BaIrGaO6 (P312, trigonal), V_O^0, 27-site supercell / DFT-r2SCAN / mean radial shift ⟨Δr⟩ of the defect's first neighbours (negative if inward): 0.289 angstrom / maximum host-atom displacement: 0.457 angstrom
In5P2AsSb2 (F222), Ge substituting for In (next to 4 Sb), 1 in 15 / DFT-PBEsol / substitution energy: 0.78 eV
HfNb3O6 (R-3), As substituting for O (3-fold site), 1 in 24 / N12 (remark: doubtful: it includes the strain energy of another functional's geometry) / substitution energy: 6.85 eV
TiMoS2Se2 (Pm, monoclinic), V_S^0 (site 2 of 4), 24-site supercell, all Δμ = 0 relative to the elemental phases / DFT (LDA) (remark: doubtful: it includes the strain energy of another functional's geometry) / defect formation energy: 3.99 eV